Calculated properties

CCCH(O)O adsorbed on Ir(100) by r2SCAN+rVV10//rev-vdW-DF2 (remark: the same calculation in rev-vdW-DF2 missed its lab check) → ΔE_form with CH₄, H₂O and H₂ gases as the energy reference 4.98 eV
Si vacancy near the interface of nitrided SiO2 on Si(110), at a depth of 2.7 Å in the Si from interface 1, site bound to 4 Si, Fermi energy at the Si valence band edge, Si as reference state by r2SCAN (remark: one site in one model; the defect moves or rebonds away from this site; includes a wider rearrangement of the stack; its rebonding leaves an atom further out short of a bond; not checked against measurements) → defect formation energy E_f for q = 0 3.10 eV
oxygen interstitial close to the amorphous Al₂O₃/amorphous InGaZnO₄ interface, distance to interface 1 = 4.4 Å, in a-InGaZnO₄, CN(O) = 2 at q = +2, CN(Ga) = 2 and CN(Zn) = 1 at q = -2, E_F - E_VBM(a-InGaZnO₄) = 0, μ referenced to O₂ molecules by r2SCAN (remark: one site in one model; includes a wider rearrangement of the stack; its depth differs with its charge; not checked against measurements) → defect formation energy E_f for q = +2 0.48 eV
oxygen interstitial (O_i) in a-In-Ga-Zn-O with In:Ga:Zn = 1:3:6, at a site where it rests at charge 0 as a peroxide ion, with O bonded to Ga at 1.92 Å, Zn at 2.02 Å, and O bonded to Zn at 2.05 Å, Zn at 2.06 Å, In at 2.65 Å, Fermi level at the conduction band minimum, against ½O2 by r2SCAN (remark: a learned potential made the glass; not checked against measurements, and a related check on crystals missed; one site in one model; a lower form exists) → E^f (q = -2) -0.87 eV
H interstitial near the HfO₂/GaAs(110) interface, 1.9 Å into the GaAs from interface 2, the lower (110) face of GaAs against HfO2, bonded to 1 As + 1 Ga at charge +1, bonded to 1 Ga at charge -1, Fermi level at the VBM of GaAs, against H2 molecules by HISS (remark: one site in one model; includes a wider rearrangement of the stack; not converged with the cell's size; not checked against measurements) → defect formation energy E_f for q = -1 2.08 eV
Hf(HBr)N adsorbed on Hf/N-terminated HfN(100) by rev-vdW-DF2 (remark: this method missed its lab check) → formation energy taking Hf(s), HBr(g), NH₃(g) and H₂(g) as the reference states -0.05 eV
N replacing O near the interface of an amorphous HfO₂ layer on amorphous In₃GaZn₂O₈, 0.5 Å into the amorphous In3GaZn2O8 from interface 1, at a site bonded to 1 Ga + 1 Hf + 1 Zn, Fermi level at the VBM of amorphous In3GaZn2O8, against N2 molecules and O2 molecules by HSE06 (remark: one site in one model; includes a wider rearrangement of the stack; not converged with the cell's size; not checked against measurements) → defect formation energy E_f for q = +5 -3.01 eV, defect formation energy E_f for q = +3 0.49 eV, defect formation energy E_f for q = +2 2.14 eV
interstitial C near the interface of SiO2 on 4H-SiC(1-100), 1.2 Å into the amorphous SiO2 from interface 2, bonded to 1 C + 3 Si at charge +2, bonded to 4 Si at charge -2, Fermi level at the VBM of 4H-SiC, against graphite by HSE06 (remark: one site in one model; includes a wider rearrangement of the stack; the defect moves or rebonds away from this site; not converged with the cell's size; not checked against measurements) → defect formation energy E_f for q = 0 2.61 eV
C_i near the Al₂O₃/4H-SiC(0001) interface, 0.7 Å into the amorphous Al2O3 from interface 1, the Si face, (0001), of 4H-SiC against Al2O3, bonded to 1 C + 3 Si at charge +2, bonded to 4 Si at charge -2, Fermi level at the VBM of 4H-SiC, against graphite by r2SCAN (remark: one site in one model; includes a wider rearrangement of the stack; the defect moves or rebonds away from this site; not converged with the cell's size; not checked against measurements) → defect formation energy E_f for q = -1 6.34 eV, defect formation energy E_f for q = -2 6.99 eV
Ru(cyclo[C(CH₂CH₂)CHCHCHCHCH]) on O-precovered Ru(101̄5) (13.3 O atoms/nm²), surface cell area 1.35 nm² by optB88-vdW//rev-vdW-DF2 (remark: the same calculation in rev-vdW-DF2 missed its lab check on clean surfaces; the layer rearranges into a higher form than its reference, and a lower one may exist; the search may have missed a lower arrangement of the layer) → ΔE_f (vs. Ru(s), CH₄(g), H₂(g)) 7.27 eV, shift in adsorption energy vs. the clean surface (positive if weaker) 1.97 eV
CH₃O adsorbed on the (111) face of rhodium with an existing adlayer of 1.9 EtCp/nm², surface cell area 1.57 nm² by r2SCAN+rVV10//rev-vdW-DF2 (remark: the same calculation in rev-vdW-DF2 missed its lab check on clean surfaces; the slab's lower magnetic state isn't used) → ΔE_form with CH₄, H₂O and H₂ gases as the energy reference 0.95 eV
CH₃C(C)CH* on Al/Cu-terminated θ-CuAl₂(101) by optB88-vdW//rev-vdW-DF2 (remark: the same calculation in rev-vdW-DF2 missed its lab check) → formation energy with CH₄(g) and H₂(g) as reference states 4.38 eV